Compound	Method	Remark	Lowest activation energy for migration along the boundary minus that in the bulk [eV]	Migration barrier in the easiest direction minus the bulk's, plus the segregation energy [eV]
diffusion of the pair of substitutional Cu and a vacancy on Ta sites along the (0001) twin boundary in WC-type TaN	RPBE	not checked against measurements; not relaxed in its magnetic state	-0.05	-1.40